Calculated properties

amorphous Al2O3 bearing 7.2 OH groups per square nanometer, surface Al atom (bonded to 4 O, and to N of the adsorbate; 1.7 Å below the adsorbate-free surface's top heavy atom) beside intact adsorbed SiH2(NEt2)2, θ = 0.45 nm⁻² / PBEsol ΔSCF on r2SCAN+rVV10 geometries (remark: its lab check passed, but had no case like this; one small patch, and a learned potential made the glass; the surface is metastable, as it has a lower form; its calibration, in a metal, may not carry over) / EB(Al 2p3/2) (adsorbate-free surface E_vac = 0, calibrated to one experimental line) 79.49 eV
bare Al(111), Al atom (bonded to O and 2 C) of intact adsorbed AlMe2(OiPr), coverage 0.91 per nm² / r2SCAN ΔSCF on r2SCAN+rVV10 geometries (remark: its lab check passed, but had no case like this) / Al 2p3/2 core-level binding energy relative to EF (calibrated against one experimental peak) 72.95 eV / Al 2p3/2 binding energy shift relative to the substrate peak 0.30 eV / Al 2p3/2 CLS in the initial-state approximation, relative to the substrate peak -0.61 eV / core-hole screening contribution to the Al 2p3/2 BE shift relative to the substrate signal 0.91 eV
Ru(0001) fully covered with fcc-site H, Al atom (bonded to C and 2 Cl, and to Ru of the surface) of intact adsorbed AlMeCl2, θ = 0.99 nm⁻² / PBEsol ΔSCF on r2SCAN+rVV10 geometries (remark: its lab check passed, but had no case like this; its calibration, in a metal, may not carry over) / Al 2p3/2 core-level binding energy relative to EF (calibrated against one experimental peak) 73.10 eV
clean AlN(10-10), surface Al atom (bonded to 4 N, and to Zr of the adsorbate; 1.0 Å below the adsorbate-free surface's top heavy atom) beside reacted ZrCp(NMe2)3 (split into C9H17N2Zr (on Al and N) and C2H6N (on Al)), θ = 0.59 nm⁻² / PBEsol ΔSCF on r2SCAN+rVV10 geometries (remark: its lab check passed, but had no case like this; its calibration, in a metal, may not carry over; other products may be lower) / EB(Al 2p3/2) (adsorbate-free surface E_vac = 0, calibrated to one experimental line) 77.66 eV